Calculated properties

[r2SCAN meta-GGA] RbRhSe2 (R-3m): distance to the next valence band = 0.28 eV
[r2SCAN meta-GGA] SrB4O7 (Pmn21): distance to the next valence band = 0.00 eV
[r2SCAN+rVV10] Rb2SbCl3F2 (P-1): distance to the next valence band = 0.54 eV
[r2SCAN+rVV10] C16H10O5 (Pc): distance to the next valence band = 0.00 eV
[r2SCAN+rVV10] C12H13ClN2OS (P-1): distance to the next valence band = 0.01 eV
[r2SCAN meta-GGA] CsZnTiOF5 (Imma): distance to the next valence band = 0.00 eV
[r2SCAN+rVV10] KGa3Cl8 (C2/m): distance to the next valence band = 0.65 eV
[r2SCAN meta-GGA] AgCuSc2O4 (P-6m2): distance to the next valence band = 0.55 eV